First-principles data

| crystal | symmetry | theory | speed of sound (shear waves, polycrystal) [km/s] | θ_D from elastic constants [K] |
|---|---|---|---|---|
| zinc cadmium indium sulfide Zn2Cd3In2S8 | F222 | PET-OMAD-S (machine-learned potential) | 2.109 | 245.6 |